Calculations on the oxidation of Si(OH)3-GeH3 (cluster model of SiGe) at the Si-Ge bond by CH₃CO₃H in the presence of HF in water (3 further explicit waters, etchant at 1 mol/L, its parts already together, multistep oxidation) with LC-ωPBE-D3(BJ)/SMD//B3LYP-D4 (remark: this method missed its lab check) yield a free energy of the pre-reaction complex with respect to the isolated reactants at 25 °C of 14.6 kJ/mol, a G(TS1) − G(separated reactants) for Si–O bond formation with H transfer at 25 °C of 69.1 kJ/mol, a ΔG(INT) vs. separated reactants (adduct, 25 °C) of 62.2 kJ/mol, a Gibbs energy at 25 °C of the 2nd TS (forming bond Ge–O, breaking bonds Si–Ge and O–O) minus that of the separated reactants of 100.8 kJ/mol and a ΔGPC relative to isolated reactants (T = 25 °C) of -472.7 kJ/mol.

With r2SCAN on HSE06 geometries, we obtain for Ag_Ga in GaN (charge -1, spin 1/2, about C3v symmetry, nucleus: Ga with 4 N at 1.95 to 1.96 Å, 7.3 Å from the atom with the most spin) a ⁶⁹Ga quadrupolar coupling constant CQ of -0.38 MHz and a net spin within the atom's Voronoi cell of 0.002 electrons.

Calculations on interstitial O2 in a-InGaZnO with In:Ga:Zn = 3:2:1 (mean over sites beside voids) with DD-PBE0 (remark: a learned potential made the glass; not checked against measurements; it may sooner change its charge at most sites; a lower hop is often missed; one hop doesn't show how mobile it is; the sites that gave a value needn't be typical) yield a lowest single-hop diffusion barrier for O2 (q = 0) of 1.93 eV.

With r2SCAN+rVV10, we obtain for the reaction Sc(CH3COO)2* + CH3COOH(g) → Sc(CH3COO)3* + H* (on O) at a top Sc atom (originally bonded to 5 O) on bare bixbyite Sc2O3(111) (1.67 nm² cell) (remark: not checked against measurements; a state may be metastable) an energy of reaction for ligand uptake of -1.97 eV.

With r2SCAN, we obtain for chlorine hopping between interstitial positions in GaAs (path: the lowest for long-range travel, charge -1) a diffusion energy barrier of 0.82 eV.

Calculations on the (100) surface plane of ZrAl3 [I4/mmm] (D023 structure, 16.0 Å slab, relaxed in the 1×1 cell, cut between atomic planes 2.00 Å apart, with Zr and Al outermost on both sides) with r2SCAN yield a WF of 4.30 eV. In experiments on ZrAl3 (phase not stated), the work function is 3.31 eV (1400 K, approximate).

Calculations on the gas-phase dissociative ionization e⁻ + CrO2H(NMe2) → CrO2H + NMe2⁺ (rearranged) + 2 e⁻ with r2SCAN-D4//ωB97X-D3(BJ) (remark: not checked against measurements; the double hybrid and the other functionals disagree) yield a thermochemical threshold at 0 K of 9.44 eV.

With r2SCAN+rVV10 with HSE06 band edges, we obtain for interstitial As in rhombohedral Sb2Te3 [R-3m] (remark: a lower state may be missing; a charge may not be stable; a further charge may be stable; this method missed its lab check) an upper limit of the stable charge-state range of 3 e.

Calculations on an O atom (bonded to 1 In, 1 Ga and 1 Zn; 3.84 Å from the defect) at an O vacancy holding two H (charge +2; as one H on metal and a hydroxyl; the missing O was bonded to 2 In and 2 Zn; nearest metals In at 2.1 Å, In at 2.2 Å, Zn at 2.6 Å, Zn at 3.1 Å and Zn at 3.2 Å) in non-crystalline In–Ga–Zn oxide with [In]:[Ga]:[Zn] = 2:1:3 with HSE06 on r2SCAN geometries (remark: such values missed their lab check; a learned potential made the glass) yield an oxygen-17 quadrupolar coupling C_Q of 5.24 MHz.

Calculations on gaseous GaH(OiPr) (name: hydrido(isopropoxo)gallium) with binary-encounter-Bethe (BEB) theory on G0W0 levels//ωB97X-D3(BJ) (remark: not checked against measurements) yield an electron-impact ionisation rate coefficient for Maxwellian electrons at kT = 2 eV of 4.5e-16 m³/s, an electron-impact ionisation rate coefficient for Maxwellian electrons at kT = 3 eV of 3.2e-15 m³/s, an electron-impact ionisation rate coefficient for Maxwellian electrons at kT = 5 eV of 1.9e-14 m³/s and an electron-impact ionisation rate coefficient for Maxwellian electrons at kT = 10 eV of 9.8e-14 m³/s.

With DD-PBE0, we obtain for H_i in a-In-Sn-Zn-O (In:Sn:Zn = 3:1:2) (mean over samples) (remark: a learned potential made the glass; not checked against measurements) an Ec − E(+1/-1) between the ground-state sites of the two charge states (q = -1: hydride only) of -0.91 eV.

With r2SCAN with semicore states, we obtain for an O atom (bonded to 4 In at 2.12 to 2.21 Å) in non-crystalline In–Ga–Zn oxide with [In]:[Ga]:[Zn] = 10:1:1 (defect-free, quenched sample 6) (remark: such values missed their lab check; a learned potential made the glass) an oxygen-17 quadrupolar coupling C_Q of 2.09 MHz.

Calculations on a surface Ti atom (bonded to 9 Ti, and to 2 O of the adsorbate; 0.2 Å above the adsorbate-free surface's top heavy atom; one of 2 alike) beside reacted RuO4 (split into ORu (on Ti) and 3 × O (on Ti)) on adsorbate-free Ti(0001) (coverage 0.84 per nm²) with r2SCAN ΔSCF on r2SCAN+rVV10 geometries (remark: its lab check passed, but had no case like this; other products may be lower) yield a Ti 2p3/2 core-level binding energy (CLBE, Fermi-level reference, aligned to one measured peak) of 454.25 eV, an EB(Ti 2p3/2) − EB(substrate Ti 2p3/2) of 0.52 eV, a Ti 2p3/2 BE shift from the substrate line (initial-state part only) of 0.50 eV and a core-hole screening contribution to the Ti 2p3/2 BE shift relative to the substrate signal of 0.02 eV.

Calculations on Ta_i in α-Al2O3 (charge -1, spin 1, about C1 symmetry, nucleus: O with 4 Al at 1.82 to 2.14 Å, 3.23 Å from the atom with the most spin) with r2SCAN on HSE06 geometries (remark: this charge is never the stable one; the ground state is unsure; in a test radical the isotropic part was over 25% off the all-electron value) yield an isotropic hyperfine interaction with the oxygen-17 nucleus of -24.3 MHz and a ¹⁷O dipolar hyperfine coupling T (A∥ = a_iso + 2T) of -2.52 MHz.

With r2SCAN+rVV10//rev-vdW-DF2, we obtain for the reaction H2O2* → OOH* + H* on Mo(110) precovered with 4.5 N(CH3)2 per nm² (1.12 nm² cell) (remark: not checked against measurements) a ΔEr (each adsorbed species calculated separately) of -0.37 eV.

Calculations on a C atom (in C8H17FeN2; bonded to 3 H and C; C-C 1.53 Å; one of 4 alike) of the adsorbed product of the step O-H* + Fe(iPr-amd)2 → O-Fe(iPr-amd)* + HiPr-amd (iPr-amd = N,N'-diisopropylacetamidinato) on low-cristobalite SiO2 (101) facet terminated by single silanols at 4.9/nm² (coverage 0.61 per nm²) with r2SCAN ΔSCF on r2SCAN+rVV10 geometries (remark: not checked against measurements; the product may have lower forms) yield an initial-state C 1s chemical shift referenced to C bonded to 4 H atoms in the free CH4 molecule of 0.60 eV.

Calculations on Cl trapped at a vacancy of W in WC [P-6m2] (Cl next to 5 W and 5 C, host C displaced off the lattice sites) with r2SCAN+rVV10 on rescaled r2SCAN geometries (remark: not checked against measurements; the small cell strains the interstitial, raising its energy) yield an interstitial Cl–vacancy binding energy without zero-point correction (positive = attractive) of 6.74 eV and a trapping energy of interstitial chlorine at the vacancy (positive if trapping is favourable, including r2SCAN zero-point energy) of 6.75 eV.

Calculations on a W vacancy near the interface of h-BN on monolayer WSe2 (3.2 Å into the monolayer WSe2 from interface 2, at a site bonded to 6 Se) with HSE06+D3(BJ) (remark: one site in one model; includes a wider rearrangement of the stack; the carrier is trapped on other atoms nearby; not converged with the cell's size; this method missed its lab check) yield an ε(0/-1) − E_VBM (monolayer WSe2) of 0.59 eV, a thermodynamic (0/-1) charge-state transition level below the CB minimum of single-layer WSe2 of 1.16 eV, a transition level above valence band of h-BN (0/-1) of 2.12 eV, a transition level below conduction band of h-BN (0/-1) of 3.41 eV, an ε(-1/-2) − E_VBM (monolayer WSe2) of 1.22 eV and a thermodynamic (-1/-2) charge-state transition level below the CB minimum of single-layer WSe2 of 0.53 eV.

With HSE06 on r2SCAN+rVV10 geometries, we obtain for the polar orthorhombic Pca21 phase of HfO2 in which yttrium replaces 12.5% of the cations, filling consecutive cation planes normal to c one at a time, and 3.12% of the oxygen atoms are removed for charge balance (stress-free, Hf28Y4O62 cell, lowest unconstrained path found for polarization reversal in 32 formula units) (remark: not checked against measurements; a more distorted form of the stress-free polar phase is lower) an energy barrier to polarisation reversal, ΔEb of 18.2 meV per formula unit.

Calculations on the reaction O-H* + Si2Cl6 → O-Si(SiCl3)Cl2* + HCl (first ligand exchange; SiCl3 = trichlorosilyl) on hydroxylated cubic bixbyite In2O3(111) with 3.4 bridging OH groups per nm² (1.78 nm² cell) with r2SCAN+rVV10 (remark: this method missed its lab check on barriers; a more strongly bound state lies off this path; other bonds change too) yield a surface reaction barrier from the adsorbed reactant, E_act of 0.49 eV.

With B2GP-PLYP-D3(BJ)//ωB97X-D3(BJ), we obtain for gaseous SbMe2(tBu) (name: (tert-butyl)dimethylantimony) (remark: not checked against measurements) a vertical IP of 7.99 eV and an IE_ad of 7.52 eV.

With r2SCAN molecular dynamics, we obtain for the recoil ejection of HfS from the surface of rearranged form of bare monoclinic HfO2(001), then modified (O replaced by S: 11.4 per nm²) (kick along the outward normal to the group HfS as a whole with ligands that it shared with its neighbours, which has 2 Hf-O, 4 Hf-S and 2 S-Hf bonds to the surface and whose Hf lies 1.36 Å below the highest atom, 1.06 nm² cell at 0 K, one trajectory after a recoil of 19.54 eV) a backward pull on the HfS unit 106.32 fs into the trajectory of 3.52 eV/Å, a backward pull on the HfS unit 127.17 fs into the trajectory of 3.85 eV/Å, a backward pull on the HfS unit 151.03 fs into the trajectory of 2.54 eV/Å, a backward pull on the HfS unit 178.03 fs into the trajectory of 2.01 eV/Å, a backward pull on the HfS unit 211.03 fs into the trajectory of 1.64 eV/Å and a backward pull on the HfS unit 253.03 fs into the trajectory of 0.61 eV/Å.

Calculations on Na on C's site in 3C-SiC [F-43m] (charge +2, 1 unpaired electron, Na relaxed off the site) with HSE06 (remark: its small supercell probably lowers the symmetry; from a small supercell, whose images affect the defect strongly; rough, as an atom is too loosely held to be harmonic) yield a smallest eigenvalue of the on-site force-constant matrix of Na of 1.7 eV/Å², an on-site IFC of Na (intermediate axis) of 6.1 eV/Å² and an on-site force constant of Na along the stiffest direction of 16.2 eV/Å².

Calculations on the second transition state in the aqueous cleavage of the Si-C bond of SiF3-C(SiH3)3 (a cluster model of SiC or SiCO) by HF (3 further explicit waters, etchant at 1 mol/L, associative path; at this point: Si-C breaks and H transfer) with ωB97M-V/SMD//B3LYP-D4 yield a Wiberg index of the scissile Si–C bond to the leaving group of 0.12, an IAO partial charge of the central Si of 2.15 e and an IAO charge on the leaving C of -1.53 e.